[r2SCAN+rVV10] Sr2Ni3 in P-3m1, (10-10) surface, 7.0 Å film: E_vac − EF = 2.9 eV
[HSE06] PtNiAgAl3(11-20) slab in P3m1, 7.2 Å slab: E_vac − EF = 4.5 eV
[PBEsol] Ti2Cr2CN3(11-20) slab in R-3m, 7.4 Å slab (remark: doubtful): E_vac − EF = 4.0 eV
[r2SCAN+SOC] Ti3AsSe3(11-20) slab in P63/m, 9.8 Å slab: E_vac − EF = 4.4 eV
[LDA] Ti6Ni2N(100) slab in C2/m, 15.1 Å slab: E_vac − EF = 4.6 eV
[r2SCAN+rVV10] Y3RhNi(010) slab in P21/m, 5.9 Å slab: E_vac − EF = 2.8 eV
[LDA] TiCoPtGa(100) slab in I-4m2, 5.8 Å slab: E_vac − EF = 4.3 eV
[r²SCAN] BaGa3(10-11) slab in P63/mmc, 7.3 Å slab: E_vac − EF = 3.4 eV
[PBEsol] Ta4WRu(110) slab in P4/mmm, 9.0 Å slab: E_vac − EF = 4.7 eV
[AM05] La6RhCo2(11-20) slab in P-31m, 13.9 Å slab: E_vac − EF = 1.8 eV
[PBEsol+SOC] UPt(11-20) slab in R-3m, 8.5 Å slab (remark: doubtful): E_vac − EF = 3.7 eV
[r²SCAN] La2RuSi in R3m, (11-20) surface, 4.2 Å film: E_vac − EF = 3.3 eV
[PBEsol] Ti3In3Al2, (10-10)-cut slab, about 13 Å thick, orientation given in the ordered crystal's axes, with tin in place of the outermost aluminum: E_vac − EF = 4.1 eV
[HSE12s] B19 TiAu martensite(100) slab, 13.8 Å slab (remark: doubtful: the cells may be in different spin or electronic states, so their differences needn't come from the stated change): E_vac − EF = 4.0 eV
[HSEsol] MgSc3In2, (10-10)-cut slab, slab thickness ca. 9 Å, Miller indices {211} in the underlying cubic lattice, Al substitution at the outermost In positions: E_vac − EF = 3.7 eV
[PBEsol] Hf2NbAl(010) slab in Cmcm, 14.8 Å slab: E_vac − EF = 3.9 eV